According to PBEsol, tetragonal TiZrSr2O6 (No. 87) (-1.5% biaxial strain in the (110) plane) has a theoretical direct gap E_g,dir of 2.642 eV. According to PBE, ScIn4AlN6 (Cm) has a theoretical direct gap E_g,dir of 0.824 eV.